LDA run on BiZnSrSb [I4/mmm] finished: E_form = -0.55 eV atom⁻¹
r2SCAN run on SnNb3C [Cmcm], under biaxial strain of +1% in the (100) plane finished: mean atomic volume = 16.4 Å3/atom
r2SCAN run on BaIrGa2 [Cmcm] (remark: doubtful) finished: DOS within ~0.2 eV of E_F = 0.469 states/eV per atom
r2SCAN run on SiGe7 [P-4m2], +3% uniaxial strain along [001] finished: calculated electronic band gap = 0.29 eV
r2SCAN run on VZr5C6 [C2/m] (remark: doubtful: two programs disagree under PBEsol) finished: b = 9.819 Å
PBEsol run on Cd4MgSTe4 [Cm] finished: mean atomic volume = 31.8 Å3/atom
MEAM (force field) run on L12 TiPd3 [Pm-3m], -2.4% biaxial strain in the (111) plane (remark: without LO-TO splitting) finished: highest Γ-point phonon frequency = 286 cm-1
HSE06 run on K2SiS3 (potassium metathiosilicate) [C2/m] finished: calculated density = 2.004 g/cc, mean distance to the closest neighbouring atom = 2.469 Å, cell parameter a = 13.12 Å, b = 6.705 Å, unit cell dimension c = 9.392 Å, conventional unit-cell parameter β = 125.7 °
r2SCAN+rVV10 run on C30H12O4 [P-1], under 4 GPa pressure finished: hole eff. mass (directional harmonic avg.) = 1.134 m0
PBEsol run on ReCsF6 [R-3] finished: magnetic moment per atom = 0.25 μ_B/atom
PBEsol+DMFT run on Cu5NiPt4 [P4/mmm] finished: largest long-lived d-shell local moment in the paramagnetic state = 0.445 Bohr magnetons, largest instantaneous d-shell moment m_inst = 1.002 Bohr magnetons, quasi-particle mass in units of the bare band mass = 1.210
SCAN run on half-Heusler PdTiGe finished: calculated minimum direct band gap = 1.683 eV